Simulation summary

(0001) surface of β-Si3N4 terminated by Cl (6.0 nm⁻²) and NH (6.0 nm⁻²), etch step (*N)2(*NH)SiCl + HF(g) → (*N)2(*NH)SiF + HCl(g) (HF replacing Cl), in-plane cell area of 1.50 nm² by HSE06-D3(BJ)//r2SCAN+rVV10 with a CCSD(T) cluster correction (remark: r2SCAN+rVV10 missed its lab check on barriers) -> activation barrier (from the adsorbed state) 1.96 eV, transition-state energy (relative to the separated reactants) 1.83 eV, reverse barrier (from the adsorbed products) 2.61 eV